formula; space group; system; theory; result
Pd₂SrZn₃; P6/mmm; -; r²SCAN with the coupling to phonons; Sommerfeld coefficient γ in r2SCAN, with any correction for spin-orbit coupling 8.09 mJ/(mol K²)
Ga₃Se₄; Fd3̄m; -; r²SCAN with the coupling to phonons; Sommerfeld coefficient γ in r2SCAN, with any correction for spin-orbit coupling 6.48 mJ/(mol K²)
HgPdSr₂; P2₁/m; -; Eliashberg theory (on r²SCAN's linear response, with PBEsol's spin-orbit correction); "Sommerfeld coefficient γ in r2SCAN, with any correction for spin-orbit coupling 9.81 mJ/(mol K²); superconducting temperature by anisotropic Eliashberg theory in r2SCAN, with any correction for spin-orbit coupling 0.0 K; electron-phonon coupling λ 0.37; superconducting temperature by isotropic Eliashberg theory 0.0 K; product of λ and the phonons' mean square energy in r2SCAN, with any correction for spin-orbit coupling 33 meV²; logarithmic mean energy of the phonons that couple in r2SCAN, with any correction for spin-orbit coupling 8.1 meV"
HgSn3SbP; P21/m; -; Eliashberg theory (on r²SCAN's linear response, with PBEsol's spin-orbit correction); "Sommerfeld coefficient γ in r2SCAN, with any correction for spin-orbit coupling 7.97 mJ/(mol K²); superconducting temperature by anisotropic Eliashberg theory in r2SCAN, with any correction for spin-orbit coupling 3.2 K; electron-phonon coupling λ 0.86; superconducting temperature by isotropic Eliashberg theory 3.2 K; spread of the superconducting gap over the Fermi surface in r2SCAN, with any correction for spin-orbit coupling 21 %; London penetration depth without defects in r2SCAN, with any correction for spin-orbit coupling 81 nm"
NiPdGe; P-62m; spin-orbit: if heavy; r²SCAN with the coupling to phonons; Sommerfeld coefficient γ in r2SCAN, with any correction for spin-orbit coupling 2.25 mJ/(mol K²)